DFT results

Q: What does PBE+D3(BJ) give for SnSSe in P2/m, No. 10 (uniaxially strained by +3% along [001], zero transverse strain)?
A: The calculated smallest direct gap is 0.906 eV.

Q: What does SCAN give for a two-dimensional (2D) nanosheet of Sn$_2$SSe (uniaxial Δa/a$_0$ = +2.4% at fixed transverse dimensions, with a the shortest lattice vector)?
A: The calculated smallest direct gap is 1.349 eV.